Computed values

ZnMgO<sub>2</sub>(100) in Cmmm, no. 65, 7.9-Å-thick slab | PBE | workfunction 5.91 eV
MoTiSi<sub>2</sub>(100) in P2<sub>1</sub>/m, no. 11, 9.7-Å-thick slab | vdW-DF-cx | workfunction 4.08 eV